Computed values

the reaction NiCl2* → NiCl* + Cl* on Ni/Si-terminated NiSi(111) precovered with 2.6 H per nm², 1.16 nm² cell by optB88-vdW//rev-vdW-DF2 (remark: the same calculation in rev-vdW-DF2 missed its lab check on clean surfaces' barriers; the layer rearranges into a higher form than its reference, and a lower one may exist) => Ea of the reverse step, with the products adsorbed apart as the reference 0.72 eV, energy of the activated complex relative to the reactant in the gas phase -3.37 eV, change in transition-state energy from the clean surface, with both energies relative to the gas 0.45 eV
the reaction SiH3CH3* → SiH2CH3* + H* on Co/Si-terminated CoSi(100) precovered with 8.5 Cl per nm², 1.17 nm² cell by rev-vdW-DF2 (remark: this method missed its lab check on clean surfaces' barriers; the surface itself rearranges; the layer rearranges into a higher form than its reference, and a lower one may exist) => Ea of the reverse step, with the products adsorbed apart as the reference 0.70 eV
conversion of surface-bound Rh(N,N′-dimethylacetamidinato)(CO)2 into Rh(CH3NC(CH3)NCH2)(CO)2* and an adsorbed H atom on a (111) rhodium surface with 23.5 coadsorbed B atoms per nm², 1.57 nm² cell, Me-amd: N,N'-dimethylacetamidinate by r2SCAN+rVV10//rev-vdW-DF2 (remark: the same calculation in rev-vdW-DF2 missed its lab check on clean surfaces' barriers; the surface itself rearranges; the layer rearranges into a lower form than its reference; an adsorbed state may be short-lived; the layer has a lower arrangement that the search missed; the search may have missed a lower arrangement of the layer; the slab's lower magnetic state isn't used) => Ea of the reverse step, with the products adsorbed apart as the reference 1.66 eV
Si2H6* → 2 SiH3* step on the Si-terminated NiSi2(111) surface at a precoverage of 1.7 PF3 per nm², lateral cell area: 1.15 nm² by RPBE//rev-vdW-DF2 (remark: an adsorbed state may be short-lived; only an estimate, as no saddle converged) => Ea of the reverse step, with the products adsorbed apart as the reference 2.10 eV
reaction SiH2I2* → SiHI2* + H* on Si-terminated Mo3Si(110) precovered with 3.0 CO per nm², lateral cell area: 1.35 nm² by optB88-vdW//rev-vdW-DF2 (remark: the same calculation in rev-vdW-DF2 missed its lab check on clean surfaces' barriers) => Ea of the reverse step, with the products adsorbed apart as the reference 0.46 eV, energy of the activated complex relative to the reactant in the gas phase -1.58 eV, change in transition-state energy from the clean surface, with both energies relative to the gas 0.07 eV
the reaction HCOOH* → HCOO* + H* on Ir(111) precovered with 1.9 (MeCp) per nm², 1.61 nm² cell by RPBE//rev-vdW-DF2 => Ea of the reverse step, with the products adsorbed apart as the reference 0.59 eV
dissociation of Al(CH3)3* into Al(CH3)2* and CH3* on the Al/Rh-terminated RhAl(110) surface precovered with 15.8 Rh atoms per nm², lateral cell area: 1.01 nm² by RPBE//rev-vdW-DF2 (remark: an adsorbed state may be short-lived; only an estimate, as no saddle converged; further bonds break past the saddle) => Ea of the reverse step, with the products adsorbed apart as the reference 0.02 eV
reaction SiH4* + Cl* → SiH3* + HCl* on Si-terminated IrSi(011) (axes b < a < c) precovered with 8.9 Cl per nm², lateral cell area: 1.57 nm² by optB88-vdW//rev-vdW-DF2 (remark: the same calculation in rev-vdW-DF2 missed its lab check on clean surfaces' barriers; DFT didn't follow the whole path) => Ea of the reverse step, with the products adsorbed apart as the reference 1.43 eV, change in transition-state energy from the clean surface, with both energies relative to the gas 0.53 eV
dissociation of adsorbed Al(CH3)2Cl into adsorbed Al(CH3)2 and Cl on Al/Co-terminated CoAl(110) with 14.3 preadsorbed Al atoms per nm², lateral cell area: 0.91 nm² by r2SCAN+rVV10//rev-vdW-DF2 (remark: the same calculation in rev-vdW-DF2 missed its lab check on clean surfaces' barriers; an adsorbed state may be short-lived; the slab's lower magnetic state isn't used; further bonds break past the saddle; the top lies below the separated reactants or products) => Ea of the reverse step, with the products adsorbed apart as the reference -0.04 eV
dissociation of adsorbed CuI into Cu and I on the Al-terminated (001) surface of θ-CuAl2 at a precoverage of 15.7 Al adatoms per nm², lateral cell area: 1.46 nm² by rev-vdW-DF2 (remark: this method missed its lab check on clean surfaces' barriers; the surface itself rearranges; an adsorbed state may be short-lived) => Ea of the reverse step, with the products adsorbed apart as the reference 0.18 eV
the reaction Si2H6* → 2 SiH3* on Ru(10-15) precovered with 5.9 Si per nm², 1.35 nm² cell by optB88-vdW//rev-vdW-DF2 (remark: the same calculation in rev-vdW-DF2 missed its lab check on clean surfaces' barriers) => Ea of the reverse step, with the products adsorbed apart as the reference 1.62 eV, energy of the activated complex relative to the reactant in the gas phase -2.86 eV
the reaction SiH3Cl* → SiH2Cl* + H* on Si-terminated CoSi2(111) precovered with 1.8 PF3 per nm², 1.12 nm² cell by RPBE//rev-vdW-DF2 (remark: the saddle is mainly another motion than the bond's breaking; DFT didn't follow the whole path) => Ea of the reverse step, with the products adsorbed apart as the reference 1.31 eV
surface reaction SiH4_ads → SiH3_ads + H_ads on Mo(110) with 6.2 × 10¹⁴ cm⁻² of preadsorbed I, lateral cell area: 1.12 nm² by optB88-vdW//rev-vdW-DF2 (remark: the same calculation in rev-vdW-DF2 missed its lab check on clean surfaces' barriers; an adsorbed state may be short-lived; the saddle is mainly another motion than the bond's breaking) => Ea of the reverse step, with the products adsorbed apart as the reference 1.12 eV
dissociation of adsorbed TaI2 into adsorbed TaI and I on the C-covered, Al-terminated Al3Ta(110) surface (9.3 C nm⁻²), lateral cell area: 1.4 nm² by rev-vdW-DF2 (remark: this method missed its lab check on clean surfaces' barriers; the surface itself rearranges; the layer rearranges into a lower form than its reference; the layer has a lower arrangement that the search missed; counts from the reactant's rearranged layer; the top may be too high, as its layer is in a higher form than the reactant's; the search may have missed a lower arrangement of the layer; may include a further rebuilding of the surface) => Ea of the reverse step, with the products adsorbed apart as the reference 1.21 eV
the reaction Si3H8* → SiH3SiHSiH3* + H* on Si-terminated MnP-type RhSi(011) (axes b < a < c) precovered with 4.4 CH2CHCH2 per nm², 1.58 nm² cell by optB88-vdW//rev-vdW-DF2 (remark: the same calculation in rev-vdW-DF2 missed its lab check on clean surfaces' barriers; the layer rearranges into a higher form than its reference, and a lower one may exist; a pose with a barely broken bond is lower; an adsorbed state may be short-lived; the saddle has no imaginary mode on a rigid slab; the barrier may be too low, as DFT didn't follow the whole path) => Ea of the reverse step, with the products adsorbed apart as the reference 1.21 eV
dissociation of adsorbed Si3H8 into SiH3SiH2SiH2* and H* on Si-terminated WSi2(112) (tetragonal phase) bearing 4.0 N(CH3)2 per nm², lateral cell area: 1.24 nm² by RPBE//rev-vdW-DF2 => Ea of the reverse step, with the products adsorbed apart as the reference 1.40 eV, energy of the activated complex relative to the reactant in the gas phase 1.68 eV, change in transition-state energy from the clean surface, with both energies relative to the gas 0.98 eV